Computed values

| crystal | symmetry | case | theory | remark | result | experimental value |
|---|---|---|---|---|---|---|
| Y2Ni4AlSi3 | P-4m2 | neutral Al-on-Si antisite (4-fold site), 30-atom cell, from the pure elements | MACE-MPA-0 (machine-learned potential) | - | defect formation energy 0.50 eV | - |
| Ni2B | I4/mcm | Ta substituting for Ni, 1 in 16 | PET-OMat-S (machine-learned potential) | - | substitutional energy 0.31 eV | - |
| Sc5Al3(100) slab | I4/mmm, No. 139 | film thickness 6.5 Å | r²SCAN+rVV10 | - | E_vac − EF 3.45 eV | - |
| Ca3Ag8 | Im-3m, No. 229 | indium on the silver site (In_{Ag}) (6-fold site), on 1 of 32 sublattice sites | GGA-PBEsol | - | substitutional energy -0.19 eV | - |
| LaYBi2 | R-3m, No. 166 | - | PET-OMat-S (machine-learned potential) | - | elastic modulus C44 37.03 GPa; νH 0.291; longitudinal acoustic velocity (polycrystalline average) 3.203 km s⁻¹; transverse acoustic velocity vT in polycrystalline form 1.740 km s⁻¹; θD from the mean sound velocity 177.8 K | - |
| BaCuSe2 | - | (001) film, about 9 Å thick (on the ordered crystal's own axes), with S for the outermost Se | HSE06 hybrid DFT | - | calculated Eg 0.00 eV | - |
| InGe6Te8 | R-3, No. 148 | isolated sheet, 2 layers thick | HSE06 hybrid DFT | - | calculated Eg 0.00 eV | - |
| TaTi3Cu3 | P6mm, No. 183 | - | r2SCAN meta-GGA | - | average DOS within approximately ±0.4 eV of the Fermi level 1.127 states/eV per atom; Voigt–Reuss–Hill shear modulus 59.45 GPa; modulus of elasticity (Hill average) 157.7 GPa; mixing enthalpy with respect to P6/mmm Ta4Cu3 and P6/mmm Ti4Cu3 12.13 meV atom⁻¹; νH 0.326; longitudinal acoustic velocity (polycrystalline average) 5.260 km s⁻¹ | - |
| Y5Ru4Ni(110) slab | P4/mmm, No. 123 | film thickness 7.1 Å | HISS | - | average DOS within approximately ±0.2 eV of the Fermi level 0.692 states/eV per atom | - |
| Cu21SiGe2 | Immm, No. 71 | - | HSE06 hybrid DFT | - | formation energy from the elements -0.03 eV atom⁻¹ | - |
| AlB2P2Sb | P3m1 | - | r²SCANh | - | atomic volume 16.7 A^3/atom | - |
| LaAu5 | P6/mmm, No. 191 | - | r2SCAN meta-GGA | - | lattice constant a 5.559 Å; c 4.729 Å | - |
| Ti2TaRu6Al3 | P-3m1, No. 164 | - | r2SCAN meta-GGA | - | average DOS within approximately ±0.4 eV of the Fermi level 0.685 states/eV per atom | - |
| Sc2Fe3Al(10-10) slab | P63/mmc, No. 194 | film thickness 4.3 Å | r2SCAN meta-GGA | - | average DOS within approximately ±0.2 eV of the Fermi level 0.818 states/eV per atom; DOS spin polarization near EF -28.98 %; largest local magnetic moment (spin contribution) 2.744 μB | - |
| Hf4Co7Ge6 | Im-3m, No. 229 | titanium on the hafnium site (Ti_{Hf}), on 1 of 8 sublattice sites | r2SCAN meta-GGA | - | lattice constant a 7.757 Å; average nearest-neighbor distance at the 12-coordinate dopant site 2.734 Å; volume change per atom -0.855 % | - |
| Hf2FeCu | P4/mmm, No. 123 | - | GGA-PBEsol | - | average DOS within approximately ±0.2 eV of the Fermi level 0.836 states/eV per atom; average band velocity magnitude at EF 3.102 10⁵ m/s; DOS spin polarization near EF 15.23 %; Voigt–Reuss–Hill shear modulus 43.84 GPa; modulus of elasticity (Hill average) 120.2 GPa; elastic modulus C11 203.3 GPa | - |
| KNaEuNbO5 | P4/nmm, No. 129 | - | r2SCAN meta-GGA | doubtful: it includes the strain energy of another functional's geometry | formation energy from the elements -2.82 eV atom⁻¹ | - |
| InPd4Sb3 | Imm2, No. 44 | - | GGA-PBEsol | - | K0 122 GPa | - |
| NbAu2(10-10) slab | P6/mmm, No. 191 | film thickness 12.0 Å | DFT-LDA | doubtful: it includes the strain energy of another functional's geometry | surface formation energy 2.41 J/m^2 | - |
| RuCo2Al | - | (110) thin film, thickness of about 8 Å, with substitution of the outermost Al by Ga | GGA-PBEsol | - | mean nearest-neighbour distance 2.446 Å; vertical distance between the top and bottom atoms 6.374 Å; nearest-neighbour distance from a substitution site to the rest of the slab 2.544 Å | - |
| K2CdCl4 | C2/m | (100) surface, 17.2 Å film | r²SCAN+D3(BJ) | - | IP 6.41 eV | - |
| SrPt3Ga2 | P6/mmm, No. 191 | - | HSE06 hybrid DFT | - | average DOS within approximately ±0.4 eV of the Fermi level 0.229 states/eV per atom | - |
| TaWMo(100) slab | Fmm2, No. 42 | film thickness 7.9 Å | rev-vdW-DF2 | - | average DOS within approximately ±0.2 eV of the Fermi level 0.995 states/eV per atom | - |
| Ti6RuCo3Cu2 | P4mm | Ag substituting for Ru, 1 in 4 | vdW-DF2 | doubtful | total magnetization of the cell 1.919 μB | - |
| RuNi4Al5(110) slab | C2/m, No. 12 | film thickness 7.7 Å | DFT-LDA | - | average DOS within approximately ±0.2 eV of the Fermi level 0.503 states/eV per atom | - |
| Rh14CuAl | P4/mmm | - | DFT-LDA | - | average DOS within approximately ±0.4 eV of the Fermi level 1.300 states/eV per atom | - |
| AsSeCl | P3m1, No. 156 | isolated sheet, thickness 1 layer | mTASK | - | electron effective mass m* 0.25 mₑ | - |
| Nb3S4 | P63/m, No. 176 | iron on the niobium site (Fe_{Nb}), dopant: Fe, 16.7% | HSE06 hybrid DFT | - | total magnetization of the cell 2.403 μB; largest local magnetic moment (spin contribution) 3.329 μB | - |
| MgCrF6 | R-3, No. 148 | iron on the chromium site (Fe_{Cr}), on 1 of 4 sublattice sites | r2SCAN meta-GGA | doubtful | calculated widest band gap in the vicinity of the Fermi level 1.477 eV | - |
| ordered Mg0.5Zn0.5O | P2/m, No. 10 | nitrogen on the oxygen site (N_{O}) (next to 4 Mg and 2 Zn), on 1 of 16 sublattice sites | r²SCAN+D3(BJ) | - | calculated widest band gap in the vicinity of the Fermi level 2.245 eV; calculated gap between the highest occupied and lowest unoccupied levels 0.000 eV | Mg0.5Zn0.5O (alloy): band gap = 4.5 eV (film) |
| WMoSe2Te2 | P-3m1, No. 164 | vanadium on the tungsten site, on 1 of 6 sublattice sites | r2SCAN meta-GGA | doubtful: it includes the strain energy of another functional's geometry | substitutional energy -0.51 eV | - |
| SrLa2RuO6 | R-3, No. 148 | nitrogen on the oxygen site (N_{O}), on 1 of 24 sublattice sites | r2SCAN meta-GGA | - | total magnetization of the cell 9 μB; largest local magnetic moment (spin contribution) 1.501 μB | - |